## MnZnCr3AlSe8 [R3m]
hybrid DFT (HSE06) results
net magnetization: 1.00 μB per atom

## Y-Ru-Ag compound Y4Ru2Ag, (0001)-oriented film, film thickness ~8 Å, plane indexed on the ordered lattice, La replacing the outermost Y atoms
DFT (r2SCAN) results
workfunction: 2.20 eV

## potassium sodium niobium selenide K2NaNbSe4 [I-42m, #121], (1 0 0)-oriented surface, film 12.0 angstroms in thickness
TASK results
valence band maximum below the vacuum level: 5.91 eV

## Pt2SSe3, atomically thin sheet
DFT (r2SCAN) results
remark: doubtful
valence band maximum below the vacuum level: 6.19 eV

## In4GaAl2N7 [Cm], Pb substituting for In (site 1 of 4), 1 in 8
MACE-MPA-0 (machine-learned potential) results
substitution energy: 1.69 eV

## La-Pd-Pt-Ga compound La2Pd4Pt2Ga [C2/m, #12]
MACE-MPA-0 (machine-learned potential) results
isotropic shear modulus μ (Hill approximation): 34.55 GPa
VRH Young's modulus: 93.85 GPa
maximum zone-centre vibrational frequency of the computational cell: 240.3 1/cm
mixing energy relative to La2Pt6Ga and La2Pd6Ga in the C2/m structure: -9.145 meV per atom
ν (Hill average): 0.358
polycrystalline longitudinal sound velocity: 3.775 km/s

## potassium gadolinium palladium oxide KGdPdO3 [C2/m, #12], (1 0 0)-oriented surface, film 12.5 angstroms in thickness
DFT (PBEsol) results
surface energy per unit area: 0.69 J m⁻²

## Cd8STe7 [Amm2], neutral S-on-Te antisite (site 2 of 4), 32-atom cell, from the pure elements
hybrid DFT (HSE06) results
remark: doubtful: it includes the strain energy of another functional's geometry
formation enthalpy: 0.02 eV

## B2 VRu [Pm-3m], (110) surface, 6.3 Å film
HSE12s results
remark: doubtful
workfunction: 4.75 eV

## Sc-Rh-Pt-Zn compound ScRhPtZn [F-43m, #216]
DFT (r2SCAN) results
ΔEf: -0.94 eV/atom

## barium lead strontium oxide BaPb2SrO4 [Cmmm, #65]
DFT (PBEsol) results
bulk elastic modulus: 92 GPa

## Pt5Ti5Ge3Si2 [Cm, #8], silicon-site phosphorus (site 2 of 2), 1 out of 6
DFT (r2SCAN) results
lattice parameter a: 7.243 Å
b-axis length: 4.182 Å
c-axis length: 17.25 Å
doped-site bond distance d_avg, averaged over the 4 nearest neighbours: 2.543 Å
relative change in volume per atom: -0.019 %